Computed values

r²SCAN+rVV10 run on α-cristobalite SiO₂(101) surface with 4.9 single silanol groups per nm², gain peak (mostly the scissor of NH2 bonded to Hf) in the infrared difference spectrum (after less before, reacting groups only, field normal to the surface, 20 cm-1 line width) of the step O-HfBr3* + NH3 → O-HfBr2(NH2)* + HBr (earlier: HfBr4 binds at O-H and loses Br as HBr), computational cell 1.6 nm² in area (remark: such values missed their lab check in r2SCAN+rVV10; the product may have lower forms) finished: ν̃_harm = 1534 cm⁻¹